First-principles data

Cu(111) (clean surface), reaction Hf(NEtMe)4 → C12H31HfN4* + H* (by C-H scission; Hf(NEtMe)4 = tetrakis(ethylmethylamido)hafnium) at a full inhibitor layer of 3-hexyne (bound by hexyne → C6H9* + ½ H2; 2.7 per nm²), less one molecule per cell,, A = 1.48 nm² per cell by r2SCAN+rVV10 (remark: the inhibitors move aside, over an unknown barrier) => reacting C-H distance at the transition state 2.07 Å, reacting H-Cu distance at the transition state 1.83 Å, reacting C-Cu distance at the transition state 3.49 Å
B(OiPr)3 adsorbed on α-cristobalite SiO2(101) with 4.9 single silanols per nm², undissociated, 0.61 molecules/nm² by rev-vdW-DF2//r2SCAN+rVV10 (remark: the same calculation in r2SCAN+rVV10 missed its lab check) => adsorption energy (negative if bound) -0.84 eV
a free-standing (001) film of 4 cation layers cut from polar orthorhombic (Pca21) HfO2, polar axis c, with 1 × (OH⁻ added on the positive face and H⁺ added on the negative face) per 26 Å² cell by r2SCAN+rVV10 (remark: not checked against measurements) => surface stress along the cell's 5.01 Å edge (positive if tensile) 1.83 N/m, surface stress perpendicular to the cell's 5.01 Å edge (positive if tensile) -0.61 N/m, magnitude of the shear surface stress along the cell's 5.01 Å edge 2.70 N/m
gas-phase silylation TS for Al(C2H5)3 + Si2H6 → Al(C2H5)2(SiH3) + SiH3CH2CH3, on the singlet surface by ωB97X-D3(BJ) => Si-C distance (forming bond) 2.20 Å, Si-C Mayer bond order (forming bond) 0.55